DFT results

Q: What does B2GP-PLYP-D3(BJ)//ωB97X-D3(BJ) give for the reaction Li(OH)(g) → Li(g) + OH(g) (remark: not checked against measurements)?
A: The bond dissociation energy (BDE) at 0 K is 4.32 eV.

Task: estimate the RPBE on rev-vdW-DF2 geometries result for one Ta atom on a free-standing 1H-TaS2 sheet with an O impurity on one S site of the upper surface (remark: the same calculation in r2SCAN+rVV10 missed its lab check).
Answer: adsorption energy at the most stable site, relative to the isolated atom (positive = bound) 7.04 eV, ΔETS for atom permeation, referenced to the gas-phase atom -4.33 eV, energy at the most stable site relative to an adatom on the pristine sheet -0.66 eV and transition-state energy for passing through the sheet, relative to an adatom on the pristine sheet 2.05 eV